Q: What does r2SCAN+rVV10 give for Na2S·5H2O (space group Cmcm)?
A: The modulus of rigidity is 12.4 GPa, the Young's modulus is 33.0 GPa, the Poisson's ratio (μ) is 0.33, the crystal density is 1.66 g cm⁻³, the bulk modulus under hydrostatic loading is 31.3 GPa and the universal elastic anisotropy (A_U) is 0.88.
In the lab, it shows a density of 1.58 g/cm³.